First-principles data

## surface reaction MoOF<sub>4</sub>_ads → MoOF<sub>3</sub>_ads + F_ads on Mo(110) with 3.6 × 10¹⁴ cm⁻² of preadsorbed C<sub>2</sub>H<sub>5</sub>, periodic surface cell of 1.12 square nanometres
optB88-vdW//rev-vdW-DF2 results
remark: the same calculation in rev-vdW-DF2 missed its lab check on clean surfaces' barriers; the layer rearranges into a higher form than its reference, and a lower one may exist; it may split as it lands; the barrier may be too high, as the path starts above the reactants' lowest state
activation energy from the adsorbed reactant: 0.55 eV

## bond-breaking step RhCl3* → RhCl2* + chlorine adatom on rhodium (111) with a preadsorbed CO density of 9.9 nm⁻², 1.01 nm² cell
optB88-vdW//rev-vdW-DF2 results
remark: the same calculation in rev-vdW-DF2 missed its lab check on clean surfaces' barriers
activation energy from the adsorbed reactant: 0.38 eV
saddle-point energy with respect to the gaseous reactant: -1.32 eV

## surface reaction CH<sub>3</sub>CH<sub>2</sub>I_ads → C<sub>2</sub>H<sub>5</sub>_ads + I_ads on Ru(0001) with 5.9 × 10¹⁴ cm⁻² of preadsorbed CH<sub>3</sub>, periodic surface cell of 1.02 square nanometres
rev-vdW-DF2 results
remark: this method missed its lab check on clean surfaces' barriers
activation energy from the adsorbed reactant: 0.17 eV
reverse activation barrier from the separately adsorbed products: 1.74 eV
ΔE<sub>TS</sub> relative to the clean surface (gas-phase reference for both): 0.67 eV

## reaction Al(N(CH3)2)3* → Al(N(CH3)2)2* + N(CH3)2* on Al/Ni-terminated NiAl(110) precovered with 2.4 dmap per nm², 1.64 nm² cell, dmap: 1-dimethylamino-2-propoxide
RPBE//rev-vdW-DF2 results
remark: the surface itself rearranges; the layer rearranges into a higher form than its reference, and a lower one may exist; the layer has a lower arrangement that the search missed; the reactant is unbound in this method, so this means little
activation energy from the adsorbed reactant: 0.73 eV

## the reaction Ir(CH2CHCHCH2)* → Ir(CH2CHCHCH)* + H* on Ir(100)
r2SCAN+rVV10//rev-vdW-DF2 results
remark: the same calculation in rev-vdW-DF2 missed its lab check
activation energy from the adsorbed reactant: 0.38 eV

## *CH<sub>2</sub>CCHC → *CHCCHC + *H on the Al/Ru-terminated RuAl(110) facet
RPBE//rev-vdW-DF2 results
activation energy from the adsorbed reactant: 0.52 eV

## the reaction CoCp(CO)2* → CoCp(CO)* + CO* on Co/Si-terminated CoSi(100) precovered with 6.4 Cl per nm², 1.56 nm² cell
r2SCAN+rVV10//rev-vdW-DF2 results
remark: the same calculation in rev-vdW-DF2 missed its lab check on clean surfaces' barriers; the surface itself rearranges; the energy of spin polarization is rev-vdW-DF2's; the layer rearranges into a higher form than its reference, and a lower one may exist; the barrier may be too high, as the path starts above the reactants' lowest state; the slab's lower magnetic state isn't used
activation energy from the adsorbed reactant: 0.93 eV

## surface reaction CHCN* → CH* + CN* on η2 CuAl(001) (Al/Cu termination, b < c < a setting)
r2SCAN+rVV10//rev-vdW-DF2 results
remark: the same calculation in rev-vdW-DF2 missed its lab check
activation energy from the adsorbed reactant: 2.20 eV

## surface reaction Co(CH<sub>3</sub>CH(CH<sub>3</sub>)NC(CH<sub>2</sub>)NCH(CH<sub>3</sub>)CH<sub>3</sub>)_ads → Co_ads + CH<sub>3</sub>CH(CH<sub>3</sub>)NC(CH<sub>2</sub>)NCH(CH<sub>3</sub>)CH<sub>3</sub>_ads on Co/Si-terminated CoSi<sub>2</sub>(110)
RPBE//rev-vdW-DF2 results
remark: the saddle has no imaginary mode on a rigid slab; the barrier may be too low, as DFT didn't follow the whole path
activation energy from the adsorbed reactant: 0.55 eV

## the reaction SiCl4* → SiCl3* + Cl* on Si-terminated tetragonal MoSi2(112) precovered with 3.6 (Cp) per nm², 1.65 nm² cell
r2SCAN+rVV10//rev-vdW-DF2 results
remark: the same calculation in rev-vdW-DF2 missed its lab check on clean surfaces' barriers; the barrier may be too high, as the path starts above the reactants' lowest state; the layer rearranges into a higher form than its reference, and a lower one may exist; the search may have missed a lower arrangement of the layer; the saddle is mainly another motion than the bond's breaking
activation energy from the adsorbed reactant: 2.77 eV
saddle-point energy with respect to the gaseous reactant: 2.37 eV

## reaction NiCp(NO)* → Ni(NO)* + (Cp)* on Ni/Si-terminated NiSi(111) precovered with 2.6 H per nm², periodic surface cell of 1.16 square nanometres
RPBE//rev-vdW-DF2 results
remark: DFT didn't follow the whole path
activation energy from the adsorbed reactant: 0.96 eV
saddle-point energy with respect to the gaseous reactant: 0.44 eV
ΔE<sub>TS</sub> relative to the clean surface (gas-phase reference for both): 0.24 eV